fcc Ir in Fm-3m, Ag on Ir's site next to a vacancy of Ir, in the lowest form on its migration path | DFT (r2SCAN) (remark: the same calculation in PBEsol missed its lab check) | lowest principal elastic dipole moment (positive sign: defect expands the lattice) -8.4 eV | second-largest principal component of the elastic dipole tensor (positive if the defect expands the lattice) -6.4 eV | largest principal value of the elastic dipole tensor (positive for lattice expansion) -5.2 eV
diamond cubic Si in Fd-3m, #227, pair made of a substitutional aluminum atom and the cobalt interstitial, lowest-energy configuration for each charge state | DD-r2SCAN | lowest eigenvalue of the elastic dipole tensor in charge state 0 (positive for lattice expansion) 3.7 eV | middle principal value of the elastic dipole tensor P_ij at q = 0 (positive = expands the crystal) 3.7 eV | P_1 in the 0 charge state (elastic dipole principal values ordered P_1 ≥ P_2 ≥ P_3, positive for dilatation of the crystal) 6.1 eV
wurtzite ZnO in P6_3mc, #186, substitutional nitrogen impurity at the oxygen site, lowest-energy configuration for each charge state | DD-r2SCAN (remark: not checked against measurements) | lowest eigenvalue of the elastic dipole tensor in charge state 0 (positive for lattice expansion) -1.1 eV | middle principal value of the elastic dipole tensor P_ij at q = 0 (positive = expands the crystal) 2.3 eV | P_1 in the 0 charge state (elastic dipole principal values ordered P_1 ≥ P_2 ≥ P_3, positive for dilatation of the crystal) 2.7 eV
MgO in Fm-3m, In on Mg's site next to a vacancy of Mg, in the lowest form on its migration path | DFT (PBEsol) (remark: a rival form or path lies close; not checked against measurements) | min eig(P_ij), elastic dipole tensor, q = -1, E_F − E_VBM = 0 (positive for expansion) 6.7 eV | elastic dipole P_mid (intermediate eigenvalue, positive for outward expansion of the crystal), charge -1, E_F = VBM 8.5 eV | maximum principal elastic dipole, charge -1, E_F − E_VBM = 0 (positive for expansion) 8.6 eV
alpha-Al2O3 in R-3c, #167, phosphorus interstitial, most stable configuration on the diffusion path | hybrid DFT (HSE06) (remark: a rival form or path lies close; not checked against measurements) | min eig(P_ij), elastic dipole tensor, q = -1, E_F − E_VBM = 0 (positive for expansion) 15.9 eV | elastic dipole P_mid (intermediate eigenvalue, positive for outward expansion of the crystal), charge -1, E_F = VBM 46.4 eV | maximum principal elastic dipole, charge -1, E_F − E_VBM = 0 (positive for expansion) 55.1 eV
wurtzite GaN, chlorine interstitial, most stable configuration on the diffusion path | DFT (PBEsol) (remark: a rival form or path lies close; not checked against measurements) | min eig(P_ij), elastic dipole tensor, q = +1, E_F − E_VBM = 0 (positive for expansion) 14.4 eV | elastic dipole P_mid (intermediate eigenvalue, positive for outward expansion of the crystal), charge +1, E_F = VBM 20.5 eV | maximum principal elastic dipole, charge +1, E_F − E_VBM = 0 (positive for expansion) 31.3 eV
HfZrO4 in Pc, vacancy of O next to interstitial H, an ordered alloy, in its lowest form at each charge | DFT (r2SCAN) (remark: not checked against measurements) | min eig(P_ij), elastic dipole tensor, q = -1, E_F − E_VBM = 0 (positive for expansion) -3.4 eV | elastic dipole P_mid (intermediate eigenvalue, positive for outward expansion of the crystal), charge -1, E_F = VBM -1.0 eV | maximum principal elastic dipole, charge -1, E_F − E_VBM = 0 (positive for expansion) 8.2 eV
α-MoSi2 in I4/mmm, Pt on Mo's site | DFT (r2SCAN) (remark: not checked against measurements) | lowest principal elastic dipole moment (positive sign: defect expands the lattice) -1.7 eV | second-largest principal component of the elastic dipole tensor (positive if the defect expands the lattice) 5.1 eV | largest principal value of the elastic dipole tensor (positive for lattice expansion) 5.1 eV
zincblende GaP, substitutional titanium impurity at the gallium site, lowest-energy configuration for each charge state | hybrid DFT (HSE06) (remark: not checked against measurements) | lowest eigenvalue of the elastic dipole tensor in charge state 0 (positive for lattice expansion) 2.7 eV | middle principal value of the elastic dipole tensor P_ij at q = 0 (positive = expands the crystal) 2.7 eV | P_1 in the 0 charge state (elastic dipole principal values ordered P_1 ≥ P_2 ≥ P_3, positive for dilatation of the crystal) 4.4 eV
L12 ScAl3, substitutional copper impurity at the aluminum site | DFT (PBEsol) (remark: not checked against measurements) | lowest principal elastic dipole moment (positive sign: defect expands the lattice) -3.3 eV | second-largest principal component of the elastic dipole tensor (positive if the defect expands the lattice) -1.8 eV | largest principal value of the elastic dipole tensor (positive for lattice expansion) -1.8 eV
3C-SiC in F-43m, N on Si's site next to a vacancy of Si, in the lowest form on its migration path | hybrid DFT (HSE06) (remark: a rival form or path lies close; not checked against measurements) | min eig(P_ij), elastic dipole tensor, q = -1, E_F − E_VBM = 0 (positive for expansion) -20.8 eV | elastic dipole P_mid (intermediate eigenvalue, positive for outward expansion of the crystal), charge -1, E_F = VBM -19.0 eV | maximum principal elastic dipole, charge -1, E_F − E_VBM = 0 (positive for expansion) -4.7 eV
anatase TiO2, substitutional nickel impurity at the titanium site, lowest-energy configuration for each charge state | DD-r2SCAN (remark: the supercell may bias an open shell's anisotropy; not checked against measurements) | min eig(P_ij), elastic dipole tensor, q = -2, E_F − E_VBM = 0 (positive for expansion) -0.3 eV | elastic dipole P_mid (intermediate eigenvalue, positive for outward expansion of the crystal), charge -2, E_F = VBM 8.4 eV | maximum principal elastic dipole, charge -2, E_F − E_VBM = 0 (positive for expansion) 8.4 eV
beta-Ga2O3 in C2/m, interstitial Ar, in the lowest form on its migration path | hybrid DFT (HSE06) (remark: not checked against measurements) | lowest eigenvalue of the elastic dipole tensor in charge state 0 (positive for lattice expansion) 13.3 eV | middle principal value of the elastic dipole tensor P_ij at q = 0 (positive = expands the crystal) 20.5 eV | P_1 in the 0 charge state (elastic dipole principal values ordered P_1 ≥ P_2 ≥ P_3, positive for dilatation of the crystal) 25.3 eV
ZnGaInO4 in P2/m, #10, cobalt interstitial, cation-ordered structure, lowest-energy configuration along the migration path | hybrid DFT (HSE06) (remark: a rival form or path lies close; the supercell may bias an open shell's anisotropy; not checked against measurements) | min eig(P_ij), elastic dipole tensor, q = +2, E_F − E_VBM = 0 (positive for expansion) 7.9 eV | elastic dipole P_mid (intermediate eigenvalue, positive for outward expansion of the crystal), charge +2, E_F = VBM 14.7 eV | maximum principal elastic dipole, charge +2, E_F − E_VBM = 0 (positive for expansion) 32.6 eV
zinc-blende SiGe in F-43m, interstitial H, an ordered alloy, in the lowest form on its migration path | DFT (r2SCAN) (remark: not checked against measurements) | min eig(P_ij), elastic dipole tensor, q = -1, E_F − E_VBM = 0 (positive for expansion) -0.5 eV | elastic dipole P_mid (intermediate eigenvalue, positive for outward expansion of the crystal), charge -1, E_F = VBM 1.6 eV | maximum principal elastic dipole, charge -1, E_F − E_VBM = 0 (positive for expansion) 1.6 eV
wurtzite BeO in P6_3mc, #186, pair made of the hydrogen interstitial and the hydrogen interstitial, lowest-energy configuration for each charge state | hybrid DFT (HSE06) (remark: not checked against measurements) | lowest eigenvalue of the elastic dipole tensor in charge state 0 (positive for lattice expansion) 9.3 eV | middle principal value of the elastic dipole tensor P_ij at q = 0 (positive = expands the crystal) 9.3 eV | P_1 in the 0 charge state (elastic dipole principal values ordered P_1 ≥ P_2 ≥ P_3, positive for dilatation of the crystal) 9.6 eV
hexagonal La2O3 in P-3m1, #164, substitutional aluminum impurity at the lanthanum site, lowest-energy configuration for each charge state | hybrid DFT (HSE06) (remark: the supercell may bias an open shell's anisotropy; not checked against measurements) | min eig(P_ij), elastic dipole tensor, q = +1, E_F − E_VBM = 0 (positive for expansion) -10.5 eV | elastic dipole P_mid (intermediate eigenvalue, positive for outward expansion of the crystal), charge +1, E_F = VBM -8.0 eV | maximum principal elastic dipole, charge +1, E_F − E_VBM = 0 (positive for expansion) 2.7 eV
Mo in Im-3m, #229, pair made of a substitutional vanadium atom and a single vacancy, most stable configuration on the diffusion path | DFT (r2SCAN) (remark: a rival form or path lies close; the same calculation in PBEsol missed its lab check) | lowest principal elastic dipole moment (positive sign: defect expands the lattice) -13.6 eV | second-largest principal component of the elastic dipole tensor (positive if the defect expands the lattice) -13.5 eV | largest principal value of the elastic dipole tensor (positive for lattice expansion) -13.2 eV
monoclinic ZrO2, indium interstitial, most stable configuration on the diffusion path | DFT (PBEsol) (remark: a rival form or path lies close; not checked against measurements) | min eig(P_ij), elastic dipole tensor, q = +1, E_F − E_VBM = 0 (positive for expansion) 9.5 eV | elastic dipole P_mid (intermediate eigenvalue, positive for outward expansion of the crystal), charge +1, E_F = VBM 19.8 eV | maximum principal elastic dipole, charge +1, E_F − E_VBM = 0 (positive for expansion) 25.8 eV
ferroelectric orthorhombic HfO2, manganese interstitial, most stable configuration on the diffusion path | DFT (r2SCAN) (remark: a rival form or path lies close; the supercell may bias an open shell's anisotropy; not checked against measurements) | lowest eigenvalue of the elastic dipole tensor in charge state 0 (positive for lattice expansion) 9.9 eV | middle principal value of the elastic dipole tensor P_ij at q = 0 (positive = expands the crystal) 12.4 eV | P_1 in the 0 charge state (elastic dipole principal values ordered P_1 ≥ P_2 ≥ P_3, positive for dilatation of the crystal) 18.8 eV
sinoite (Si2N2O), substitutional carbon impurity at the nitrogen site, lowest-energy configuration for each charge state | hybrid DFT (HSE06) (remark: the supercell may bias an open shell's anisotropy; not checked against measurements) | lowest eigenvalue of the elastic dipole tensor in charge state 0 (positive for lattice expansion) 2.5 eV | middle principal value of the elastic dipole tensor P_ij at q = 0 (positive = expands the crystal) 5.0 eV | P_1 in the 0 charge state (elastic dipole principal values ordered P_1 ≥ P_2 ≥ P_3, positive for dilatation of the crystal) 6.6 eV
β-Si3N4, pair made of a substitutional boron impurity at the silicon site and a substitutional phosphorus impurity at the silicon site, lowest-energy configuration for each charge state | DD-r2SCAN (remark: the supercell may bias an open shell's anisotropy; not checked against measurements) | min eig(P_ij), elastic dipole tensor, q = +1, E_F − E_VBM = 0 (positive for expansion) -22.1 eV | elastic dipole P_mid (intermediate eigenvalue, positive for outward expansion of the crystal), charge +1, E_F = VBM -13.4 eV | maximum principal elastic dipole, charge +1, E_F − E_VBM = 0 (positive for expansion) -12.4 eV
bixbyite In2O3 in Ia-3, #206, substitutional fluorine impurity at the oxygen site, lowest-energy configuration for each charge state | hybrid DFT (HSE06) (remark: not checked against measurements) | min eig(P_ij), elastic dipole tensor, q = +1, E_F − E_VBM = 0 (positive for expansion) 1.2 eV | elastic dipole P_mid (intermediate eigenvalue, positive for outward expansion of the crystal), charge +1, E_F = VBM 2.3 eV | maximum principal elastic dipole, charge +1, E_F − E_VBM = 0 (positive for expansion) 3.3 eV
quartz (SiO2) in P3_221, #154, substitutional germanium impurity at the silicon site, lowest-energy configuration for each charge state | DFT (r2SCAN) (remark: not checked against measurements) | lowest eigenvalue of the elastic dipole tensor in charge state 0 (positive for lattice expansion) -0.2 eV | middle principal value of the elastic dipole tensor P_ij at q = 0 (positive = expands the crystal) 0.3 eV | P_1 in the 0 charge state (elastic dipole principal values ordered P_1 ≥ P_2 ≥ P_3, positive for dilatation of the crystal) 1.5 eV